Compound  Symmetry  Case  Functional  Result
orthorhombic copper germanium selenide  -  uniaxially strained by +2.25% along [010]  r²SCAN  maximum first-shell bond length around germanium 2.507 Å; mean lateral strain ε_lat -0.653 %
Be2SnGePAs3  P1  at 0.5 GPa  HSE06  maximum first-shell bond length around germanium 2.446 Å; relative volume variation -0.643 %
GeSiC  Ima2  at 3 GPa  r²SCAN  maximum first-shell bond length around germanium 2.134 Å; relative volume variation -2.720 %
Ge1 Hg3 O4  No. 1  biaxial ε∥ = +1.5%, (100) plane  r2SCAN+D3(BJ)  maximum first-shell bond length around germanium 1.785 Å; (100) out-of-plane strain -1.267 %
nickel digermanide  No. 64  -  r²SCAN  maximum first-shell bond length around germanium 3.062 Å
Al4 Ge1 S10 Zr1  No. 38  biaxial ε∥ = -1%, (100) plane  r²SCAN  maximum first-shell bond length around germanium 2.575 Å; (100) out-of-plane strain 0.837 %